{"compound": "bare Mo(110) versus hydroxylated monoclinic ZrO2(-111), with 4.5 bridging OH per nm²", "system": "initial uptake of bis(cyclopentadienyl)dihydridomolybdenum with no inhibitor, precursor at 10 Pa", "method": "transition-state theory on optB88-vdW//r2SCAN+rVV10 (no better than guessing on published processes)", "remark": "r2SCAN+rVV10 missed its lab check on sticking probabilities; first steps on ideal surfaces, not a film's selectivity; this approach missed its lab check on selectivity; uptake on Mo(110) may be too high", "decadic logarithm of the uptake rate ratio r(Mo(110))/r(ZrO₂) at 150 °C": 9.9, "decadic logarithm of the uptake rate ratio r(Mo(110))/r(ZrO₂) at 250 °C": 9.0, "decadic logarithm of the uptake rate ratio r(Mo(110))/r(ZrO₂) at 350 °C": 8.3}